Calculated properties

* methylated amorphous SiO2 (a model of SiOCH), with 2.8 Si-CH3 and 1.4 OH per nm², reaction Si(nBu)(OH)3 → C4H11O3Si* + H* (by O-H scission, opening one of the surface's Si-O bonds; Si(nBu)(OH)3 = butyltrihydroxysilane), 1.45 nm² cell: r2SCAN+rVV10 (remark: this method missed its lab check on barriers; one patch of a glass that a learned potential made; the slab may have a lower form) barrier height measured from the adsorbed state 0.86 eV, apparent barrier (transition state vs. separated reactants) -0.26 eV
* unpassivated, adsorbate-free Si(001) surface, 2×1, reaction BH3(g) → BH2* + H* (dissociative adsorption) at facing atoms of two dimer rows (bare Si and bare Si), surface supercell of 2.36 nm²: RPBE//r2SCAN+rVV10 (remark: r2SCAN+rVV10 missed its lab check on barriers; the path was followed in a higher electronic state) ΔE‡ (from the adsorbed state) 0.72 eV, apparent activation energy (TS relative to the separated reactants) -0.35 eV, backward reaction barrier 1.48 eV